Simulation summary

Compound  Case  Theory  Remark  kB T² d ln k_des/dT for the gaseous product at 250 °C [eV]  Base-10 logarithm of the product desorption rate constant in s⁻¹ at 250 °C
methylated amorphous SiO2 (a model of SiOCH), with 2.8 Si-CH3 and 1.4 OH per nm²  reaction O-H* + Hf(MeCp)2Me2 → O-Hf(MeCp)2Me* + CH4 (Hf(MeCp)2Me2 = dimethylbis(methylcyclopentadienyl)hafnium), 1.45 nm² cell, gas at 10 Pa  transition-state theory on ωB97M-V//r2SCAN+rVV10  not checked against measurements; one patch of a glass that a learned potential made; the slab may have a lower form  0.06  12.3